InGaZnO4 in a low-density amorphous state at 5.24 g/cm³, O atom (bonded to 2 In and 2 Zn; 3.50 Å from the defect) at interstitial H (charge +1; as a hydroxyl; nearest metals Zn at 2.4 Å, Zn at 2.5 Å, In at 2.7 Å, Ga at 3.5 Å and In at 3.6 Å) | HSE06 on r2SCAN geometries (remark: such values missed their lab check; a learned potential made the glass) | electric quadrupole coupling constant C_Q of the O-17 nucleus: 1.88 MHz